DFT results

r²SCAN predicts that an O atom (bonded to 1 In and 2 Ga; 2.65 Å from the defect) at an O vacancy (charge 0; the missing O was bonded to 3 In; nearest metals In at 1.9 Å, In at 2.1 Å, In at 2.4 Å, Ga at 3.3 Å and Ga at 3.6 Å) in low-density a-InGaZnO4 (ρ = 4.75 g/cm³) (remark: such values missed their lab check; a learned potential made the glass) has a ¹⁷O quadrupole coupling constant (C_Q) of 5.33 MHz and an EFG asymmetry parameter η of 0.59.
LAK on r²SCAN geometries predicts that an O atom (bonded to 3 In and 1 Zn; 2.65 Å from the defect) at interstitial H (charge -1; as a hydroxyl; nearest metals Zn at 2.6 Å, In at 2.7 Å, In at 2.8 Å, Zn at 2.9 Å and In at 3.1 Å) in non-crystalline In-Zn oxide of metal composition In:Zn = 2:1 (remark: such values missed their lab check; a learned potential made the glass; it may ionize in a larger cell; metals trap two of the electrons, and in HSE06 such forms are almost never as stable as charge +1) has a ¹⁷O quadrupole coupling constant (C_Q) of 3.45 MHz.
LAK on r²SCAN geometries predicts that an O atom (bonded to 2 In and 2 Ga; to 1 In and 2 Ga without the defect; 3.62 Å from the defect) at an O vacancy (charge +2; the missing O was bonded to 2 In and 1 Ga; nearest metals In at 2.1 Å, Ga at 2.5 Å, In at 2.6 Å, In at 3.2 Å and In at 3.3 Å) in amorphous In-Ga oxide (In:Ga = 1:1) (remark: such values missed their lab check; a learned potential made the glass; includes a lasting rearrangement of the glass; the sign means little, as η is near 1) has a ¹⁷O quadrupole coupling constant (C_Q) of -1.91 MHz.
LAK on r²SCAN geometries gives an O atom (bonded to 3 In and 1 Ga; 3.17 Å from the defect) at interstitial H (charge +1; as a hydroxyl; nearest metals In at 2.7 Å, In at 2.8 Å, In at 2.8 Å, In at 3.0 Å and In at 3.0 Å) in non-crystalline In-Ga oxide of metal composition In:Ga = 3:1 (remark: such values missed their lab check; a learned potential made the glass; includes a lasting rearrangement of the glass) a ¹⁷O quadrupole coupling constant (C_Q) of 2.73 MHz.
r²SCAN predicts that an O atom (bonded to 1 In, 1 Ga and 2 Zn at 1.86 to 2.21 Å) in amorphous multicomponent oxide with In, Ga and Zn cations in a mole ratio of 1:1:2 (no defects, quench #6) (remark: such values missed their lab check; a learned potential made the glass) has a ¹⁷O quadrupole coupling constant (C_Q) of 3.47 MHz and an EFG asymmetry parameter η of 0.67.
HSE06 on r²SCAN geometries predicts that an O atom (bonded to 1 In and 3 Zn; 3.25 Å from the defect) at interstitial H (charge -1; as a hydroxyl; nearest metals Zn at 2.4 Å, Ga at 2.5 Å, Zn at 3.0 Å, In at 3.2 Å and Ga at 3.3 Å) in amorphous multicomponent oxide with In, Ga and Zn cations in a mole ratio of 4:2:3 (remark: such values missed their lab check; a learned potential made the glass; it may ionize in a larger cell; metals trap two of the electrons, and in HSE06 such forms are almost never as stable as charge +1; includes a lasting rearrangement of the glass; the sign means little, as η is near 1) has a ¹⁷O quadrupole coupling constant (C_Q) of -1.78 MHz.
HSE06 on r²SCAN geometries predicts that an O atom (bonded to 3 In and 1 Zn at 1.91 to 2.25 Å) in amorphous multicomponent oxide with In, Ga and Zn cations in a mole ratio of 2:2:1 (no defects, quench #1) (remark: such values missed their lab check; a learned potential made the glass) has a ¹⁷O quadrupole coupling constant (C_Q) of -2.97 MHz.